First-principles data

Formula; Symmetry; Case; Functional; Remark; Density of states within about 0.4 eV of the Fermi level [states/eV per atom]
In2PSb; R3m; Si substituting for P, 25% Si; DFT (LDA); -; 0.188
Li5ScN2Te; P4/mmm; -; DFT (LDA); doubtful; 0.074
monoclinic WMoTe4; P2_1/m; -; optB88-vdW; -; 0.334
cubic Zr4Co7Si6; Im-3m; neutral Si-on-Co antisite defect (6-fold site), calculated in a cell of 34 atoms; DFT-r2SCAN; -; 0.627
palladium (Pd); -; -; vdW-DF-cx; doubtful; 1.651
LaPd5; P6/mmm; neutral Pd vacancy (8-fold site), 36-atom cell; RPBE; -; 0.680
C15 ZrNi2; -; -; DFT-PBEsol; -; 1.019
TiWCP; R3m; -; DFT-PBEsol; -; 0.492
hexagonal Ti4AlC2As; P-6m2; Al-site Si, 1-in-4 replacement; DFT-r2SCAN; -; 0.459
rhombohedral RuCuAl4; R-3m; -; revPBE; -; 0.404
ZrTaSi2; R-3m; -; DFT-PBE; -; 0.512
trigonal Ti3Nb3Al2C4; P3m1; -; DFT-PBEsol; -; 0.327